pair of neutral Ne and Sr atoms in vacuum, zero of energy at infinitely separated atoms, lowest electronic state obtained; scalar-relativistic LDA (remark: not checked against measurements); interaction energy at a separation of 1.1 Å 45.45 eV; interaction energy at a separation of 1.2 Å 31.07 eV; interaction energy at a separation of 1.3 Å 21.15 eV; interaction energy at a separation of 1.4 Å 14.23 eV; interaction energy at a separation of 1.5 Å 9.455 eV; interaction energy at a separation of 1.6 Å 6.213 eV
a free-standing (001) film of 6 cation layers cut from polar orthorhombic (Pca21) ZrO2, polar axis c, at -3% biaxial strain, bare, faces named by its polarization as cut; LDA on r2SCAN+rVV10 geometries (remark: not checked against measurements; the film left that phase as it relaxed, and what it became depends on the search); slab excess energy over the equally strained bulk, divided by the combined area of both faces 1.639 J m-2; energy relative to the unstrained bulk monoclinic (P21/c) phase 502.9 meV per cation; vacuum level of the positively polarized surface relative to the negatively polarized surface 0.00 eV
BH3 adsorbed on bare monoclinic HfO2(-111), coverage 0.76 per nm², intact; r2SCAN+rVV10; deformation energy of the surface 0.41 eV; ΔE_def of the adsorbate 1.35 eV; adsorbate-surface interaction energy relative to the deformed fragments -4.16 eV; non-local dispersion part of the adsorption energy -0.18 eV; adsorption ΔZPE 0.17 eV; top harmonic vibrational wavenumber of the adsorbate 2559 1/cm
wurtzite GaN in P63mc, interstitial Pd; HSE06 (remark: a lower state may be missing; a further charge may be stable; this method missed its lab check); maximum stable charge state 2 e; lowest stable charge state q 0.00 e
bare TiN(100), reaction Ru(dmbd)(CO)3 → Ru(CO)3* + dmbd* (Ru(dmbd)(CO)3 = tricarbonyl(2,3-dimethylbutadiene)ruthenium) at a full inhibitor layer of ethanol (bound by EtOH → C2H5O* + ½ H2; 6.7 per nm²), 1.78 nm² cell; optB88-vdW//r2SCAN+rVV10 (remark: not checked against measurements; from a constrained structure, not a true saddle); transition-state energy relative to the separated reactants 4.09 eV; surface reaction barrier starting from the adsorbed state 4.68 eV; change in transition-state energy on inhibition, inhibited minus uninhibited, most favourable site on each surface 5.01 eV
wurtzite beryllia, interstitial Mo atom; r2SCAN with HSE06 band edges (remark: a lower state may be missing; less sure for a partly filled d or f shell; an unsure finite-size correction; the host's gap may be too narrow); (+2/+3) thermodynamic transition level above the valence band edge 3.89 eV; (+2/+3) thermodynamic transition level below the conduction band edge 5.68 eV; (+1/+2) thermodynamic transition level above the valence band edge 4.72 eV; (+1/+2) thermodynamic transition level below the conduction band edge 4.85 eV; (−4/−2) thermodynamic transition level above the valence band edge 8.31 eV; (−4/−2) thermodynamic transition level below the conduction band edge 1.25 eV
Lu4C7 in P21/c, r2SCAN structure, axes a < c < b; PBEsol + Boltzmann transport with a constant mean free path (remark: the same calculation in r2SCAN missed its lab check; its Fermi surface is small, so slight doping could change this greatly; it has a gap, or nearly one, in some functional, so may be no metal; the mean Hall coefficient's sign depends on the scattering that is assumed; so anisotropic that a polycrystal's value can lie far from the mean); low-field ordinary Hall constant at 295 K, averaged over field directions (positive if hole-like) 6.69 ×10⁻¹⁰ m³/C
3C-SiC in F-43m, Mn on Si's site, in its lowest form at each charge; r2SCAN (remark: not checked against measurements); defect relaxation volume in charge state -1 at E_F = E_VBM 4.4 Å^3; relaxation volume for q = -1, E_F at the CBM 4.9 Å^3; biaxial strain coefficient of the defect formation energy ((001) plane, tensile positive), lowest value over all orientations, charge state -1, Fermi energy at the valence-band edge -158 meV/%; upper bound over defect orientations of the formation energy change per unit tensile biaxial strain in the (001) plane, charge -1, Fermi level at VBM -48 meV/%; minimum ∂E_form/∂ε over orientations, uniaxial tension along [110] with lateral relaxation, charge state -1, Fermi level at E_v -84 meV/%; upper limit over orientations of the formation energy vs. tensile strain slope, uniaxial stress along [110], charge -1, Fermi energy at the valence band edge -25 meV/%